When As on Ti's site at the I2 stacking fault on (0001) in Ti (space group P6_3/mmc) is calculated with DFT (r2SCAN) (remark: this method probably overstates the magnetism), the magnetic moment of As (on the site nearest the fault plane) is 0.00 μB.